compound  space group  system  functional  remark  result
InGaZnO4  R3m  +0.75% biaxial strain in the (0001) plane  r2SCAN  doubtful  hole effective mass (harmonic mean over directions) 1.207 m_e
Pb₂TlNbO₆  Amm2, orthorhombic  -  r2SCAN  doubtful  hole effective mass (harmonic mean over directions) 1.019 m_e
ZrTiO4  Cmmm  +2% biaxial strain in the (001) plane  PBEsol  -  hole effective mass (harmonic mean over directions) 2.528 m_e
In₈TeSeS₆  Cm, monoclinic  -1.5% biaxial strain in the (010) plane, other dimensions held  r2SCAN  -  hole effective mass (harmonic mean over directions) 0.799 m_e
bismuth antimonate (BiSbO₄)  Cmmm, orthorhombic  -0.8% biaxial strain in the (001) plane  LDA  -  hole effective mass (harmonic mean over directions) 0.677 m_e; energy relative to the unstrained structure 1.443 meV/atom; avg. in-plane stress (+ = tension) -2.046 GPa
Y3GaO6  R3  -  PBEsol  doubtful  hole effective mass (harmonic mean over directions) 2.574 m_e
CdZnSi₂O₆  R3, rhombohedral  +1.5% biaxial strain in the (0001) plane  PBEsol  doubtful  hole effective mass (harmonic mean over directions) 2.152 m_e
Sn₄GeSiO₈  P3m1, trigonal  -  mBJ  doubtful  hole effective mass (harmonic mean over directions) 1.151 m_e